{"compound": "YPtAs(11-28) surface", "space_group": "P6_3/mmc", "method": "r²SCAN+rVV10", "work function [eV]": 3.99}
{"compound": "Fe4CoGe(103) surface", "space_group": "P4/mmm", "method": "DFT (PBEsol)", "work function [eV]": 4.92}
{"compound": "LaNiCuSn2(111) surface", "space_group": "P4/nmm", "system": "spin-restricted", "method": "DFT (r2SCAN)", "work function [eV]": 3.91}
{"compound": "Nb2PdAl3(21-30) surface", "space_group": "P6_3/mmc", "method": "DFT (r2SCAN)", "work function [eV]": 4.28}
{"compound": "ThCo2Ni3(201) surface", "space_group": "Cmmm", "method": "DFT (r2SCAN)", "work function [eV]": 3.98}
{"compound": "Fe5SiB2(001) surface", "space_group": "I4/mcm", "method": "DFT (r2SCAN)", "work function [eV]": 4.69}
{"compound": "ThSc2Co9(10-14) surface", "space_group": "R-3m", "method": "DFT (r2SCAN)", "work function [eV]": 3.50}
{"compound": "Sc2Co3Cu(01-12) surface", "space_group": "R-3m", "method": "DFT (r2SCAN)", "work function [eV]": 3.63}
{"compound": "SrAu3Ga4(112) surface", "space_group": "P4/mmm", "method": "DFT (r2SCAN)", "work function [eV]": 4.01}
{"compound": "Fe3Co7(105) surface", "space_group": "P4/mmm", "method": "r²SCAN+rVV10", "work function [eV]": 4.98}
{"compound": "L12-ordered CoPd3(211) surface", "method": "DFT (r2SCAN)", "work function [eV]": 4.71}
{"compound": "Ag6Zn7(01-18) surface", "space_group": "R-3m", "method": "DFT (r2SCAN)", "work function [eV]": 4.32}
{"compound": "Ca2AgGa7(110) surface", "space_group": "P-4m2", "method": "DFT (r2SCAN)", "work function [eV]": 3.92}
{"compound": "B2 ScRh", "space_group": "Pm-3m", "system": "(211) surface", "method": "DFT (r2SCAN)", "work function [eV]": 3.38}
{"compound": "LaPd5(21-30) surface", "space_group": "P6/mmm", "method": "DFT (PBEsol)", "work function [eV]": 4.05}
{"compound": "Y3InTe2(010) surface", "space_group": "Immm", "method": "r²SCAN+rVV10", "work function [eV]": 3.57}